First-principles data

HSE06 gives orthorhombic CoW$_{3}$B$_{3}$ in Cmcm, No. 63 (r2SCAN structure, axes a < b < c) a mean Fermi velocity of 4.56 ×10⁵ m/s.
RPBE on r²SCAN geometries predicts that migration of the Ru interstitial in cubic W in Pm-3n, No. 223 (remark: the same calculation in r2SCAN missed its lab check) has an energy of the highest saddle above the substitutional guest of 7.08 eV.
r2SCAN gives an O atom (bonded to 2 In and 2 Zn; 2.63 Å from the defect) at interstitial H (charge -1; as H on metal; nearest metals In at 1.8 Å, In at 2.5 Å, In at 2.9 Å, In at 3.2 Å and Zn at 3.3 Å) in amorphous In-Ga-Zn oxide (In:Ga:Zn = 2:1:3) (remark: such values missed their lab check; a learned potential made the glass; usually not the lowest form at this charge; the sign means little, as η is near 1) a quadrupole coupling C_Q of ¹⁷O of 2.38 MHz and a field-gradient asymmetry η of 0.91.
B2GP-PLYP-D3(BJ)//ωB97X-D3(BJ) gives gaseous B2(OH)4 (name: tetrahydroxydiboron) a vertical ionization energy of 10.87 eV.